| compound | symmetry | theory | computed direct gap Eg^dir [eV] |
|---|---|---|---|
| Au2Cl13 | P-1, No. 2 | HSE | 0.21 |